Relaxed structures from a DFT study of a neutral N atom on Si's site in clean Si(001)-2×1, with its top layer of Ge

They can include metastable forms and reference structures, such as a clean host or a free molecule. Learned potentials proposed many of the starting structures, and made any amorphous part.

A slab (Ge16H32NSi207, net moment 1 μB), relaxed in r2SCAN+rVV10 with the first 64 atoms held:
256
Lattice="15.3748 0 0 0 15.3748 0 0 0 32.5" pbc="T T F"
H 1.133 1.922 6
H 2.711 1.922 6
H 4.977 1.922 6
H 6.554 1.922 6
H 8.82 1.922 6
H 10.398 1.922 6
H 12.664 1.922 6
H 14.242 1.922 6
H 1.133 5.766 6
H 2.711 5.766 6
H 4.977 5.766 6
H 6.554 5.766 6
H 8.82 5.766 6
H 10.398 5.766 6
H 12.664 5.766 6
H 14.242 5.766 6
H 1.133 9.609 6
H 2.711 9.609 6
H 4.977 9.609 6
H 6.554 9.609 6
H 8.82 9.609 6
H 10.398 9.609 6
H 12.664 9.609 6
H 14.242 9.609 6
H 1.133 13.453 6
H 2.711 13.453 6
H 4.977 13.453 6
H 6.554 13.453 6
H 8.82 13.453 6
H 10.398 13.453 6
H 12.664 13.453 6
H 14.242 13.453 6
Si 0 1.922 6.968
Si 3.844 1.922 6.968
Si 7.687 1.922 6.968
Si 11.531 1.922 6.968
Si 0 5.766 6.968
Si 3.844 5.766 6.968
Si 7.687 5.766 6.968
Si 11.531 5.766 6.968
Si 0 9.609 6.968
Si 3.844 9.609 6.968
Si 7.687 9.609 6.968
Si 11.531 9.609 6.968
Si 0 13.453 6.968
Si 3.844 13.453 6.968
Si 7.687 13.453 6.968
Si 11.531 13.453 6.968
Si 0 0 8.327
Si 3.844 0 8.327
Si 7.687 0 8.327
Si 11.531 0 8.327
Si 0 3.844 8.327
Si 3.844 3.844 8.327
Si 7.687 3.844 8.327
Si 11.531 3.844 8.327
Si 0 7.687 8.327
Si 3.844 7.687 8.327
Si 7.687 7.687 8.327
Si 11.531 7.687 8.327
Si 0 11.531 8.327
Si 3.844 11.531 8.327
Si 7.687 11.531 8.327
Si 11.531 11.531 8.327
Si 1.92 0 9.682
Si 5.765 -0.001 9.687
Si 9.61 -0.001 9.682
Si 13.454 -0.001 9.687
Si 1.921 3.844 9.682
Si 5.765 3.844 9.687
Si 9.61 3.844 9.681
Si 13.454 3.844 9.687
Si 1.92 7.688 9.682
Si 5.765 7.688 9.687
Si 9.61 7.688 9.681
Si 13.453 7.687 9.687
Si 1.921 11.531 9.681
Si 5.765 11.531 9.687
Si 9.61 11.531 9.681
Si 13.454 11.531 9.686
Si 1.919 1.922 11.037
Si 5.765 1.921 11.047
Si 9.611 1.922 11.036
Si 13.455 1.922 11.046
Si 1.919 5.767 11.038
Si 5.765 5.766 11.048
Si 9.611 5.766 11.038
Si 13.455 5.766 11.048
Si 1.918 9.611 11.038
Si 5.765 9.61 11.048
Si 9.611 9.61 11.037
Si 13.454 9.609 11.046
Si 1.916 13.452 11.038
Si 5.764 13.452 11.048
Si 9.613 13.452 11.039
Si 13.458 13.451 11.048
Si 0.004 1.922 12.405
Si 3.834 1.922 12.399
Si 7.695 1.921 12.398
Si 11.528 1.922 12.399
Si 0.005 5.766 12.406
Si 3.835 5.767 12.4
Si 7.695 5.766 12.4
Si 11.528 5.767 12.401
Si 0.003 9.61 12.405
Si 3.834 9.611 12.4
Si 7.695 9.61 12.399
Si 11.528 9.61 12.4
Si 0.005 13.449 12.413
Si 3.832 13.452 12.397
Si 7.695 13.45 12.399
Si 11.533 13.452 12.4
Si 0.008 0.002 13.767
Si 11.534 0 13.757
Si 0.005 3.844 13.766
Si 3.827 3.845 13.756
Si 7.696 3.842 13.756
Si 11.524 3.844 13.758
Si 0.012 7.69 13.766
Si 3.835 7.69 13.758
Si 7.703 7.689 13.756
Si 11.531 7.69 13.76
Si 0.001 11.524 13.776
Si 3.823 11.533 13.758
Si 7.695 11.53 13.761
Si 11.526 11.531 13.76
Si 3.828 15.373 13.753
Si 7.702 15.373 13.756
Si 1.922 0 15.143
Si 13.456 0.006 15.114
Si 1.919 3.843 15.143
Si 5.76 3.843 15.089
Si 9.61 3.843 15.132
Si 13.448 3.846 15.108
Si 1.926 7.689 15.143
Si 5.77 7.692 15.09
Si 9.618 7.691 15.134
Si 13.458 7.693 15.108
Si 5.755 11.533 15.09
Si 9.614 11.534 15.134
Si 13.443 11.529 15.121
Si 5.763 15.369 15.082
Si 9.622 15.37 15.128
Si 1.918 11.519 15.151
Si 5.756 1.913 16.427
Si 5.769 5.768 16.434
Si 5.76 9.614 16.44
Si 5.759 13.454 16.438
Si 1.921 1.922 16.513
Si 9.621 1.915 16.49
Si 13.453 1.931 16.469
Si 1.923 5.767 16.508
Si 9.618 5.767 16.495
Si 13.455 5.771 16.457
Si 1.934 9.597 16.53
Si 9.624 9.615 16.499
Si 13.452 9.604 16.477
Si 1.904 13.448 16.504
Si 9.615 13.454 16.502
Si 13.439 13.459 16.467
Si 3.879 1.913 17.835
Si 7.657 1.897 17.789
Si 3.882 5.762 17.828
Si 7.664 5.77 17.813
Si 11.56 5.776 17.84
Si 15.35 5.771 17.843
Si 7.663 9.634 17.803
Si 3.86 13.434 17.816
Si 7.658 13.454 17.817
Si 15.332 13.456 17.85
Si 11.553 1.933 17.852
Si 15.351 1.931 17.857
Si 3.894 9.581 17.865
Si 11.553 9.608 17.866
Si 15.355 9.605 17.859
Si 11.547 13.464 17.864
Si 7.669 3.814 19.124
Si 7.638 7.717 19.143
Si 11.532 0.023 19.227
Si 15.287 0.005 19.211
Si 3.921 3.847 19.184
Si 11.597 3.864 19.206
Si 15.363 3.861 19.215
Si 3.917 7.644 19.236
Si 11.55 7.678 19.228
Si 15.331 7.679 19.218
Si 3.906 11.525 19.191
Si 7.664 11.543 19.179
Si 11.587 11.538 19.222
Si 15.339 11.534 19.212
Si 3.844 15.348 19.171
Si 7.61 15.371 19.175
Si 9.602 3.889 20.428
Si 9.543 0.04 20.485
Si 1.975 3.85 20.471
Si 1.932 7.658 20.482
Si 9.548 7.735 20.467
Si 1.945 11.523 20.461
Si 9.614 11.568 20.476
Si 1.885 15.358 20.456
Si 5.831 3.819 20.592
Si 5.796 11.522 20.622
Si 5.716 15.321 20.599
Si 13.407 0.023 20.676
Si 13.481 3.862 20.652
Si 5.837 7.647 20.664
Si 13.439 7.696 20.655
Si 13.471 11.535 20.673
Si 1.904 1.911 21.781
Si 9.561 1.997 21.81
Si 9.425 5.807 21.771
Si 1.941 9.598 21.793
Si 9.618 9.649 21.816
Si 1.912 13.442 21.81
Si 9.586 13.493 21.82
Si 5.704 1.877 21.94
Si 2.061 5.75 21.851
Si 6.165 5.686 22.017
Si 13.443 5.778 22.039
Si 5.788 9.604 22.005
Si 5.762 13.428 22.033
Si 13.426 1.96 22.066
Si 13.45 9.607 22.066
Si 13.438 13.467 22.059
N 7.873 5.558 22.741
Si 11.335 5.736 23.202
Si 0.081 1.821 23.304
Si 7.635 1.777 23.251
Si 3.753 2.01 23.262
Si 11.392 2.118 23.312
Si 4.045 5.603 23.322
Si 0.124 5.901 23.31
Si 7.758 9.42 23.284
Si 0.105 9.475 23.298
Si 3.794 9.709 23.267
Si 11.429 9.712 23.308
Si 3.766 13.288 23.303
Si 11.431 13.358 23.324
Si 0.07 13.588 23.322
Si 7.751 13.553 23.321
Ge 8.459 3.958 23.777
Ge 10.561 0.048 24.103
Ge 0.995 3.863 24.11
Ge 3.044 7.62 24.087
Ge 0.947 11.533 24.112
Ge 8.647 11.471 24.132
Ge 2.906 15.34 24.105
Ge 10.624 7.696 24.314
Ge 8.139 7.308 24.56
Ge 10.77 3.995 24.815
Ge 0.531 0.019 24.914
Ge 8.179 0.037 24.904
Ge 3.398 3.807 24.886
Ge 0.648 7.683 24.904
Ge 3.332 11.488 24.905
Ge 11.014 11.529 24.898

A slab (Ge16H32NSi207, net moment 1 μB), relaxed in r2SCAN+rVV10 with the first 64 atoms held:
256
Lattice="15.3748 0 0 0 15.3748 0 0 0 32.5" pbc="T T F"
H 1.133 1.922 6
H 2.711 1.922 6
H 4.977 1.922 6
H 6.554 1.922 6
H 8.82 1.922 6
H 10.398 1.922 6
H 12.664 1.922 6
H 14.242 1.922 6
H 1.133 5.766 6
H 2.711 5.766 6
H 4.977 5.766 6
H 6.554 5.766 6
H 8.82 5.766 6
H 10.398 5.766 6
H 12.664 5.766 6
H 14.242 5.766 6
H 1.133 9.609 6
H 2.711 9.609 6
H 4.977 9.609 6
H 6.554 9.609 6
H 8.82 9.609 6
H 10.398 9.609 6
H 12.664 9.609 6
H 14.242 9.609 6
H 1.133 13.453 6
H 2.711 13.453 6
H 4.977 13.453 6
H 6.554 13.453 6
H 8.82 13.453 6
H 10.398 13.453 6
H 12.664 13.453 6
H 14.242 13.453 6
Si 0 1.922 6.968
Si 3.844 1.922 6.968
Si 7.687 1.922 6.968
Si 11.531 1.922 6.968
Si 0 5.766 6.968
Si 3.844 5.766 6.968
Si 7.687 5.766 6.968
Si 11.531 5.766 6.968
Si 0 9.609 6.968
Si 3.844 9.609 6.968
Si 7.687 9.609 6.968
Si 11.531 9.609 6.968
Si 0 13.453 6.968
Si 3.844 13.453 6.968
Si 7.687 13.453 6.968
Si 11.531 13.453 6.968
Si 0 0 8.327
Si 3.844 0 8.327
Si 7.687 0 8.327
Si 11.531 0 8.327
Si 0 3.844 8.327
Si 3.844 3.844 8.327
Si 7.687 3.844 8.327
Si 11.531 3.844 8.327
Si 0 7.687 8.327
Si 3.844 7.687 8.327
Si 7.687 7.687 8.327
Si 11.531 7.687 8.327
Si 0 11.531 8.327
Si 3.844 11.531 8.327
Si 7.687 11.531 8.327
Si 11.531 11.531 8.327
Si 1.92 0 9.681
Si 5.765 0 9.687
Si 9.61 0 9.681
Si 13.454 0 9.686
Si 1.92 3.843 9.682
Si 5.765 3.843 9.687
Si 9.61 3.844 9.681
Si 13.453 3.844 9.687
Si 1.921 7.687 9.682
Si 5.766 7.687 9.687
Si 9.61 7.687 9.681
Si 13.454 7.687 9.687
Si 1.92 11.531 9.682
Si 5.765 11.532 9.687
Si 9.61 11.532 9.682
Si 13.454 11.532 9.688
Si 1.918 1.921 11.038
Si 5.765 1.921 11.048
Si 9.611 1.921 11.037
Si 13.454 1.922 11.046
Si 1.919 5.765 11.038
Si 5.765 5.765 11.048
Si 9.611 5.765 11.038
Si 13.455 5.765 11.048
Si 1.919 9.609 11.037
Si 5.765 9.61 11.047
Si 9.611 9.609 11.036
Si 13.455 9.609 11.046
Si 1.916 13.454 11.038
Si 5.765 13.454 11.048
Si 9.613 13.454 11.039
Si 13.458 13.455 11.049
Si 0.003 1.921 12.405
Si 3.835 1.921 12.399
Si 7.695 1.92 12.399
Si 11.528 1.922 12.4
Si 0.005 5.764 12.406
Si 3.835 5.764 12.4
Si 7.695 5.765 12.4
Si 11.528 5.765 12.401
Si 0.004 9.608 12.405
Si 3.834 9.61 12.398
Si 7.695 9.61 12.398
Si 11.528 9.609 12.399
Si 0.005 13.456 12.413
Si 3.831 13.454 12.397
Si 7.695 13.455 12.4
Si 11.532 13.454 12.401
Si 0.001 0.007 13.776
Si 3.823 -0.001 13.757
Si 7.696 0.001 13.761
Si 11.526 0.001 13.76
Si 0.012 3.841 13.766
Si 3.834 3.842 13.758
Si 7.703 3.841 13.757
Si 11.53 3.842 13.76
Si 0.005 7.687 13.766
Si 3.827 7.688 13.756
Si 7.696 7.688 13.756
Si 11.524 7.688 13.758
Si 0.008 11.529 13.767
Si 3.828 11.534 13.753
Si 7.702 11.532 13.756
Si 11.534 11.531 13.757
Si 5.755 -0.001 15.089
Si 13.443 0.002 15.121
Si 1.926 3.842 15.143
Si 5.77 3.839 15.09
Si 9.618 3.84 15.134
Si 13.457 3.838 15.108
Si 1.919 7.688 15.143
Si 5.76 7.688 15.089
Si 9.61 7.688 15.132
Si 13.448 7.685 15.108
Si 1.922 11.531 15.143
Si 5.763 11.537 15.082
Si 9.622 11.535 15.129
Si 13.455 11.525 15.114
Si 9.614 15.372 15.134
Si 1.918 0.012 15.15
Si 5.76 1.917 16.441
Si 5.769 5.763 16.434
Si 5.756 9.618 16.428
Si 5.759 13.453 16.437
Si 1.934 1.934 16.53
Si 9.624 1.916 16.499
Si 13.452 1.927 16.478
Si 1.923 5.764 16.508
Si 9.618 5.764 16.496
Si 13.455 5.761 16.457
Si 1.921 9.608 16.513
Si 9.621 9.615 16.491
Si 13.453 9.6 16.47
Si 13.439 13.447 16.466
Si 1.904 13.458 16.504
Si 9.615 13.451 16.502
Si 7.663 1.898 17.803
Si 3.883 5.769 17.828
Si 7.664 5.762 17.813
Si 11.56 5.755 17.841
Si 15.35 5.761 17.843
Si 3.879 9.617 17.836
Si 7.658 9.635 17.79
Si 3.86 13.472 17.815
Si 7.657 13.452 17.816
Si 15.332 13.451 17.85
Si 3.894 1.95 17.865
Si 11.554 1.923 17.866
Si 15.355 1.927 17.859
Si 11.552 9.597 17.853
Si 15.351 9.601 17.857
Si 11.548 13.442 17.863
Si 7.638 3.815 19.142
Si 7.669 7.716 19.125
Si 3.906 0.005 19.19
Si 3.918 3.887 19.235
Si 11.551 3.853 19.228
Si 15.331 3.853 19.218
Si 3.921 7.683 19.185
Si 11.596 7.666 19.208
Si 15.364 7.671 19.215
Si 7.61 11.536 19.175
Si 11.532 11.509 19.227
Si 15.287 11.528 19.211
Si 3.844 11.558 19.171
Si 7.663 15.362 19.178
Si 11.587 15.367 19.222
Si 15.338 15.372 19.212
Si 9.601 7.641 20.432
Si 1.944 0.007 20.461
Si 9.549 3.796 20.465
Si 1.933 3.873 20.481
Si 1.975 7.681 20.471
Si 1.885 11.548 20.456
Si 9.543 11.495 20.484
Si 9.614 15.337 20.475
Si 5.795 0.007 20.621
Si 5.832 7.711 20.594
Si 5.716 11.584 20.599
Si 13.44 3.835 20.655
Si 5.837 3.882 20.663
Si 13.482 7.67 20.652
Si 13.408 11.509 20.676
Si 13.47 15.372 20.674
Si 1.94 1.934 21.792
Si 9.617 1.882 21.813
Si 9.429 5.721 21.773
Si 9.56 9.538 21.807
Si 1.905 9.62 21.781
Si 9.585 13.415 21.822
Si 1.912 13.464 21.811
Si 2.063 5.781 21.851
Si 5.704 9.653 21.94
Si 5.787 1.925 22.003
Si 6.165 5.841 22.019
Si 13.446 5.753 22.039
Si 5.762 13.477 22.034
Si 13.449 1.925 22.067
Si 13.428 9.572 22.066
Si 13.438 13.439 22.059
N 7.876 5.964 22.747
Si 11.341 5.797 23.201
Si 3.794 1.823 23.266
Si 11.426 1.824 23.308
Si 0.105 2.054 23.297
Si 7.757 2.113 23.281
Si 0.127 5.628 23.311
Si 4.046 5.929 23.322
Si 11.391 9.419 23.308
Si 3.753 9.523 23.261
Si 0.082 9.708 23.304
Si 7.635 9.756 23.251
Si 0.069 13.315 23.323
Si 7.75 13.354 23.323
Si 3.766 13.619 23.304
Si 11.432 13.555 23.325
Ge 8.466 7.577 23.768
Ge 8.646 0.063 24.133
Ge 3.045 3.913 24.087
Ge 0.996 7.665 24.109
Ge 10.56 11.49 24.1
Ge 2.906 11.567 24.105
Ge 0.947 15.371 24.111
Ge 10.621 3.842 24.312
Ge 8.131 4.236 24.546
Ge 10.77 7.541 24.809
Ge 3.332 0.045 24.904
Ge 11.013 0.008 24.899
Ge 0.648 3.844 24.905
Ge 3.4 7.726 24.885
Ge 0.531 11.51 24.915
Ge 8.18 11.495 24.907

A slab (Ge16H32NSi207, net moment 1 μB), relaxed in r2SCAN+rVV10 with the first 64 atoms held:
256
Lattice="15.3748 0 0 0 15.3748 0 0 0 32.5" pbc="T T F"
H 1.133 1.922 6
H 2.711 1.922 6
H 4.977 1.922 6
H 6.554 1.922 6
H 8.82 1.922 6
H 10.398 1.922 6
H 12.664 1.922 6
H 14.242 1.922 6
H 1.133 5.766 6
H 2.711 5.766 6
H 4.977 5.766 6
H 6.554 5.766 6
H 8.82 5.766 6
H 10.398 5.766 6
H 12.664 5.766 6
H 14.242 5.766 6
H 1.133 9.609 6
H 2.711 9.609 6
H 4.977 9.609 6
H 6.554 9.609 6
H 8.82 9.609 6
H 10.398 9.609 6
H 12.664 9.609 6
H 14.242 9.609 6
H 1.133 13.453 6
H 2.711 13.453 6
H 4.977 13.453 6
H 6.554 13.453 6
H 8.82 13.453 6
H 10.398 13.453 6
H 12.664 13.453 6
H 14.242 13.453 6
Si 0 1.922 6.968
Si 3.844 1.922 6.968
Si 7.687 1.922 6.968
Si 11.531 1.922 6.968
Si 0 5.766 6.968
Si 3.844 5.766 6.968
Si 7.687 5.766 6.968
Si 11.531 5.766 6.968
Si 0 9.609 6.968
Si 3.844 9.609 6.968
Si 7.687 9.609 6.968
Si 11.531 9.609 6.968
Si 0 13.453 6.968
Si 3.844 13.453 6.968
Si 7.687 13.453 6.968
Si 11.531 13.453 6.968
Si 0 0 8.327
Si 3.844 0 8.327
Si 7.687 0 8.327
Si 11.531 0 8.327
Si 0 3.844 8.327
Si 3.844 3.844 8.327
Si 7.687 3.844 8.327
Si 11.531 3.844 8.327
Si 0 7.687 8.327
Si 3.844 7.687 8.327
Si 7.687 7.687 8.327
Si 11.531 7.687 8.327
Si 0 11.531 8.327
Si 3.844 11.531 8.327
Si 7.687 11.531 8.327
Si 11.531 11.531 8.327
Si 1.922 -0.001 9.681
Si 5.766 -0.001 9.688
Si 9.61 -0.001 9.681
Si 1.921 3.843 9.681
Si 5.765 3.843 9.687
Si 9.609 3.843 9.681
Si 13.453 3.843 9.687
Si 1.922 7.688 9.68
Si 5.766 7.688 9.687
Si 9.61 7.688 9.681
Si 13.453 7.688 9.687
Si 1.922 11.532 9.681
Si 5.765 11.533 9.688
Si 9.609 11.532 9.681
Si 13.453 11.535 9.689
Si 13.453 15.371 9.689
Si 1.921 1.921 11.035
Si 5.766 1.92 11.048
Si 9.61 1.921 11.035
Si 13.453 1.919 11.046
Si 1.921 5.766 11.035
Si 5.766 5.766 11.047
Si 9.61 5.766 11.035
Si 13.453 5.766 11.048
Si 1.921 9.61 11.035
Si 5.766 9.611 11.048
Si 9.61 9.611 11.035
Si 13.453 9.612 11.045
Si 1.922 13.453 11.038
Si 9.609 13.453 11.038
Si 5.766 13.453 11.053
Si 13.453 13.453 11.061
Si 0.006 1.919 12.398
Si 3.836 1.92 12.399
Si 7.695 1.92 12.399
Si 11.525 1.919 12.398
Si 0.007 5.766 12.4
Si 3.836 5.766 12.399
Si 7.695 5.765 12.399
Si 11.524 5.765 12.4
Si 0.006 9.612 12.398
Si 3.836 9.612 12.399
Si 7.695 9.611 12.399
Si 11.525 9.613 12.398
Si 0.014 13.454 12.412
Si 3.836 13.453 12.406
Si 7.695 13.453 12.406
Si 11.517 13.452 12.412
Si 0.014 0.006 13.77
Si 3.828 0.002 13.764
Si 7.697 0.002 13.764
Si 11.513 0.004 13.767
Si 0.012 3.84 13.754
Si 3.835 3.843 13.755
Si 7.704 3.842 13.755
Si 11.526 3.84 13.755
Si 0.005 7.691 13.754
Si 3.828 7.689 13.755
Si 7.697 7.689 13.755
Si 11.519 7.692 13.754
Si 0.018 11.527 13.766
Si 3.834 11.529 13.764
Si 7.703 11.53 13.763
Si 11.517 11.526 13.769
Si 5.761 0.002 15.097
Si 1.922 3.84 15.134
Si 5.77 3.841 15.087
Si 9.617 3.839 15.134
Si 13.457 3.839 15.092
Si 1.914 7.692 15.134
Si 5.761 7.69 15.087
Si 9.609 7.691 15.134
Si 13.449 7.692 15.092
Si 5.77 11.53 15.097
Si 13.457 11.535 15.097
Si 13.449 15.371 15.097
Si 1.925 0.012 15.158
Si 9.602 0.008 15.155
Si 1.93 11.523 15.155
Si 9.606 11.519 15.158
Si 5.766 1.926 16.446
Si 13.454 1.917 16.442
Si 5.766 5.765 16.428
Si 13.453 5.766 16.434
Si 5.766 9.605 16.446
Si 13.452 9.615 16.442
Si 5.766 13.453 16.441
Si 1.936 1.941 16.533
Si 9.601 1.936 16.528
Si 1.906 5.766 16.487
Si 9.625 5.765 16.488
Si 1.93 9.595 16.528
Si 9.595 9.59 16.533
Si 1.912 13.454 16.512
Si 9.619 13.452 16.512
Si 13.453 13.453 16.453
Si 11.569 1.916 17.837
Si 15.34 1.918 17.836
Si 3.862 5.767 17.797
Si 7.669 5.764 17.797
Si 11.569 5.766 17.827
Si 15.337 5.765 17.827
Si 11.566 9.613 17.836
Si 15.337 9.616 17.837
Si 7.661 13.449 17.822
Si 3.871 13.457 17.822
Si 3.905 1.949 17.868
Si 7.633 1.938 17.857
Si 3.898 9.593 17.857
Si 7.627 9.582 17.868
Si 11.57 13.452 17.852
Si 15.337 13.454 17.852
Si 3.907 0.001 19.184
Si 11.608 0.002 19.211
Si 15.342 0.005 19.211
Si 11.579 3.842 19.181
Si 15.296 3.841 19.183
Si 3.903 3.906 19.22
Si 7.606 3.894 19.206
Si 3.925 7.638 19.205
Si 7.628 7.625 19.22
Si 11.61 7.69 19.183
Si 15.326 7.689 19.181
Si 3.865 11.537 19.18
Si 7.625 11.53 19.184
Si 11.564 11.526 19.21
Si 15.298 11.529 19.211
Si 7.667 15.369 19.179
Si 1.897 3.836 20.416
Si 9.596 3.829 20.411
Si 1.935 7.703 20.41
Si 9.635 7.694 20.417
Si 1.949 0.004 20.46
Si 1.899 11.543 20.455
Si 9.582 11.527 20.46
Si 9.633 15.363 20.455
Si 5.793 0.03 20.605
Si 5.739 11.502 20.605
Si 13.481 0.015 20.682
Si 13.432 3.85 20.655
Si 5.759 4.094 20.721
Si 5.772 7.438 20.72
Si 13.474 7.682 20.655
Si 13.425 11.516 20.682
Si 1.987 5.77 21.701
Si 9.547 5.761 21.704
Si 1.947 1.935 21.786
Si 9.612 1.922 21.771
N 5.764 5.766 21.796
Si 1.921 9.61 21.771
Si 9.585 9.596 21.785
Si 9.609 13.447 21.805
Si 1.923 13.459 21.805
Si 5.776 2.002 21.97
Si 5.757 9.529 21.97
Si 5.766 13.453 22.02
Si 13.46 1.953 22.079
Si 13.454 5.765 22.051
Si 13.446 9.578 22.079
Si 13.453 13.453 22.058
Si 7.456 5.641 22.913
Si 4.078 5.888 22.909
Si 3.823 1.767 23.246
Si 7.746 2.037 23.237
Si 0.167 5.649 23.242
Si 11.367 5.882 23.244
Si 3.787 9.494 23.236
Si 7.71 9.762 23.246
Si 11.416 1.83 23.309
Si 0.132 2.09 23.313
Si 11.401 9.441 23.313
Si 0.116 9.702 23.309
Si 0.086 13.328 23.316
Si 7.757 13.326 23.295
Si 3.775 13.578 23.294
Si 11.446 13.577 23.316
Ge 3.157 3.917 23.902
Ge 8.378 7.612 23.903
Ge 0.959 0.015 24.101
Ge 8.612 0.009 24.107
Ge 10.453 3.877 24.087
Ge 1.081 7.654 24.083
Ge 2.921 11.521 24.107
Ge 10.572 11.516 24.1
Ge 7.968 3.951 24.711
Ge 3.566 7.578 24.707
Ge 3.345 0.013 24.891
Ge 10.982 0.017 24.901
Ge 0.788 3.913 24.864
Ge 10.746 7.619 24.864
Ge 0.55 11.513 24.903
Ge 8.187 11.516 24.891
